Compound	Space group	System	Theory	Remark	Result	expt.
In5AlP3Sb3	P3m1	-	optPBE-vdW	-	C44 20.37 GPa; Poisson's ratio (Hill) 0.285; H_V (empirical estimate) 3.452 GPa; polycrystalline longitudinal sound velocity 3.987 km/s; polycrystalline transverse sound velocity 2.186 km/s; θ_D^el 231.9 K	-
SrH2F4	Fddd	-	DFT-PBEsol	-	bulk modulus B 49 GPa	-
Sc2O3	R-3c	-	DFT-PBEsol	-	unit-cell edge length a 5.322 angstrom; c-axis length 14.15 angstrom; density ρ 3.957 g/cm³; mean distance to the closest neighbouring atom 2.060 angstrom; smallest separation between any scandium atom and another atom 2.060 angstrom	Sc2O3 (cubic, Ia-3): density 3860 kg/m³
Bi3NbO7	C2221	+1.6% biaxial strain in the (010) plane	mBJ	-	hole effective mass m_h* harmonically averaged over directions 3.917 m₀	-
δ-Pd2Al3	-	+1% uniaxial strain along [1-100]	DFT-PBEsol	-	average volume per atom 16 Å3/atom	-
scheelite scandium orthovanadate	-	-0.5% biaxial strain in the (001) plane	DFT-r2SCAN	-	E(ε) − E(0) 0.703 meV per atom; ⟨σ_∥⟩ (tension positive) -1.791 GPa	-
NaLiMnS2	Cm	-	DFT-HSE06	-	average volume per atom 19 Å3/atom	-
Pt2AlSi	P21/m	-	MACE-MPA-0 (machine-learned potential)	-	lowest Γ-point phonon frequency excluding acoustic modes (imaginary reported as negative) 60.85 cm^-1	-
arsenic(II) sulfide	P63mc	-	rev-vdW-DF2	-	density ρ 3.644 g/cm³; mean distance to the closest neighbouring atom 2.317 angstrom; unit-cell edge length a 4.678 angstrom; c-axis length 5.145 angstrom; smallest separation between any arsenic atom and another atom 2.317 angstrom	AsS (pararealgar, P21/c): density 3.5 g/cm³ (from X-ray cell)
Ga2AlB2N5	R3m	at 6 GPa	DFT-r2SCAN	-	m_e* 0.42 m₀	-
Sc2AuS	Cmcm	-	PET-OMat-S (machine-learned potential)	-	average volume per atom 19 Å3/atom	-
SrAg2GeS3Se	P21	-	DFT-HSE06	-	unit-cell edge length a 7.118 angstrom; b-axis length 6.856 angstrom; c-axis length 7.771 angstrom; density ρ 4.827 g/cm³; mean distance to the closest neighbouring atom 2.414 angstrom; angle β between the conventional lattice vectors a and c 90.80 degrees	-
Sr2Bi2O2S3	C2/m	-	DFT-HSE06	-	computed lowest direct bandgap 2.191 eV	-
CaMgAg3AuIn2	R-3m	-	DFT (LDA)	doubtful: it includes the strain energy of another functional's geometry	energy relative to the ordered Cm structure -0.639 meV per atom	-
Na3CaYTe4	P-43m	-	DFT-PBEsol	without LO-TO splitting	highest-frequency Γ mode without LO–TO splitting 223 cm^-1	-
CrAs2Se6	R3	+2.4% biaxial strain in the (0001) plane, other dimensions held	DFT-HSE06	-	highest spin moment of any atom 3.010 Bohr magnetons	-